Calculated properties

cubic WMn₂Si [Fm3̄m], (1 1 0) surface plane, 4.1 Å film
functional: r²SCAN+SOC
remark: doubtful: it includes the strain energy of another functional's geometry
γ_surf: 2.34 J m-2

rhombohedral Y₂PtTe [R3̄m], (112̄0) surface plane, 4.1 Å film
functional: r2SCAN
electron affinity (EA): 3.44 eV

hexagonal TiVInC [P6₃mc], (112̄0) surface plane, 6.1 Å film
functional: PBEsol
γ_surf: 2.41 J m-2

hexagonal La₆RhSn₂ [P6̄2m], (101̄0) surface plane, 14.7 Å film
functional: PET-OMat-S (machine-learned potential)
γ_surf: 0.68 J m-2

trigonal YAgSe₂ [P3̄m1], (112̄0) surface plane, 4.0 Å film
functional: HSE06
ionisation energy: 5.96 eV

tetragonal B₂PAs [I4̄2d], (1 1 0) surface plane, 9.8 Å film
functional: HISS
electron affinity (EA): 4.58 eV

monoclinic Ga₂AlAs₃ [Cc], (0 1 0) surface plane, 10.4 Å film
functional: HISS+SOC
remark: doubtful: it includes the strain energy of another functional's geometry
γ_surf: 0.70 J m-2

Zr5Sn3S [P63/mcm], neutral Zr vacancy (8-fold site), 36-atom cell, from the pure elements
functional: HSE06
remark: doubtful: it includes the strain energy of another functional's geometry
ΔEf: 2.95 eV